Simulation summary

dried amorphous SiO2 substrate with exposed, strained silicon sites and 1.4 × 10¹⁴ free OH groups per cm², C atom (bonded to 3 H and Si; one of 3 alike) of intact adsorbed SiMe3(OMe), coverage 0.69 per nm² by r2SCAN ΔSCF on r2SCAN+rVV10 geometries (remark: not checked against measurements; one small patch, and a learned potential made the glass; the surface is metastable, as it has a lower form) -> core-level C 1s binding-energy shift (relative to C bonded to 3 H and Si in gaseous SiMe3(OMe)) 0.90 eV, initial-state part of the C 1s shift (relative to C bonded to 3 H and Si in gaseous SiMe3(OMe)) 1.63 eV, final-state (screening) part of the C 1s shift (relative to C bonded to 3 H and Si in gaseous SiMe3(OMe)) -0.73 eV